According to r2SCAN+rVV10, Zr2N2ICl (space group Pmmn) has a heat of formation of -1.9 eV per atom.

According to r2SCAN, Pt$_{2}$P$_{3}$S (space group No. 2) has a magnetization M of 0.0 μB/atom.

According to r2SCAN, from the elastic constants, NaLi$_{2}$Br$_{3}$ (space group No. 164) has a longitudinal sound velocity v$_{l}$ (polycrystalline average) of 3.70 km s⁻¹, a polycrystalline transverse sound velocity of 2.15 km s⁻¹ and a Debye temperature (T$_{D}$) derived from the elastic tensor of 251 K.

At the r2SCAN level, PtGe$_{2}$O$_{6}$ (space group No. 136) shows a mass density of 8.18 g/cm³, an energy relative to the most stable decomposition products of 2 meV/atom and a cohesive energy of 4.81 eV per atom.

At the r2SCAN+rVV10 level, SrGa$_{2}$SiS$_{6}$ (space group No. 1) shows an ε$_{s}$ of 14.

At the r2SCAN+D4 level, YOBr (space group R-3m) shows a cell volume per atom of 21 Å3/atom.

According to r2SCAN+rVV10, orthorhombic barium hydride has a magnetization M of 0.0 μB/atom.

At the PBEsol level, Zr3CdC (space group Pm-3m) shows a heat of formation of -0.5 eV per atom.